Simulation summary

Task: estimate the ωB97M-V//ωB97X-D3(BJ) result for gaseous Ru(CO)3(NCMe) (name: (acetonitrile)tricarbonylruthenium).
Answer: C 2p share of the extra electron's orbital in the rearranged anion 48 %, O 2p share of the extra electron's orbital in the rearranged anion 17 %, Ru 4d share of the extra electron's orbital in the rearranged anion 13 %, C 2s share of the extra electron's orbital in the rearranged anion 5 %, share of the extra electron's orbital in the rearranged anion that lies outside the free atoms' occupied shells 8 % and root-mean-square radius of the extra electron's orbital in the rearranged anion 2.3 Å